- In3AlGaP5 (C2221, No. 20): DFT (r2SCAN) formation enthalpy -0.5 eV/atom
- Sb4S2SeTe3 (Cm, No. 8): rVV10 lattice parameter along the a axis 19.68 angstrom, unit cell dimension b 4.207 angstrom, c lattice constant 7.325 angstrom, theoretical density 5.589 g/cm³, ⟨d_NN⟩ 2.897 angstrom, lattice parameter β (conventional cell) 97.21 deg
- Sn2SiGe5C2 (Cm, No. 8): PET-OMAD-S (machine-learned potential) volume per atom 19 A^3/atom
- YAu2 (I4/mmm, No. 139), cadmium atom occupying a gold lattice site, 1/18 substitution: DFT (PBEsol) near-Fermi-level density of states (DOS, window half-width ≈ 0.4 eV) 0.358 states/eV per atom
- La3PtTe2 (I4/mmm), (100) surface, 4.5 Å film: DFT (PBEsol) electron work function 2.8 eV
- Ge6TeSe5 (Cm, No. 8), (010) surface, 5.9 Å slab: LAK (remark: doubtful: it includes the strain energy of another functional's geometry) surface energy γ 0.3 J/m²
- Rb2KAu3Bi2 (R-3m, No. 166), neutral bismuth self-interstitial, pure-element reservoirs, 32-atom supercell: hybrid DFT (HSE06) (remark: doubtful: it includes the strain energy of another functional's geometry) ΔE_f 2.2 eV
- Cu2GeSeTe2 (Cmc21), neutral Te vacancy, 36-atom cell, from the pure elements: SCAN+rVV10 (remark: doubtful: it includes the strain energy of another functional's geometry) ΔE_f 1.4 eV
- Nb2Mn3Pt (P63/mmc, No. 194), palladium atom occupying a platinum lattice site, 1/6 substitution: HISS (remark: doubtful: it relaxed to a cell whose proportions differ from the given one's by over 8%) near-Fermi-level density of states (DOS, window half-width ≈ 0.4 eV) 0.488 states/eV per atom
- Ag9Zn2Al (P4/mmm), neutral Ag vacancy (site 1 of 4), 24-atom cell: vdW-DF3-opt2 (remark: doubtful) near-Fermi-level density of states (DOS, window half-width ≈ 0.4 eV) 0.276 states/eV per atom
- hexagonal Gd2O3 (P-3m1, No. 164), scandium atom occupying a gadolinium lattice site, 1/12 substitution: hybrid DFT (HSE06) (remark: doubtful: it includes the strain energy of another functional's geometry) substitution energy 0.0 eV
- CaYIr4 (F-43m, No. 216), strontium atom occupying an yttrium lattice site, 1/4 substitution: DFT (r2SCAN) near-Fermi-level density of states (DOS, window half-width ≈ 0.4 eV) 0.734 states/eV per atom